We ran ωB97X-D3(BJ) on gaseous MgH(NiPr2) (name: (diisopropylamido)hydridomagnesium) and found that its stockholder (Hirshfeld) charge on Mg is 0.51 e, its Hirshfeld charge of the monatomic H ligand on the Mg center is -0.26 e and its Hirshfeld charge on the diisopropylamide ligand is -0.25 e.

When gaseous MgCp(OtBu)⁻ (doublet, anion of: (tert-butoxo)(cyclopentadienyl)magnesium) is calculated with ωB97X-D3(BJ) (remark: the ion is at best metastable), the stockholder (Hirshfeld) charge on Mg is 0.13 e, the Hirshfeld partial charge on the cyclopentadienyl (Cp) ligand is -0.58 e, the Hirshfeld charge q(OtBu) is -0.55 e, the unpaired spin population on magnesium from Hirshfeld analysis is 0.77, the Hirshfeld spin on Cp is 0.17 and the Hirshfeld spin population of the tert-butoxy group is 0.06.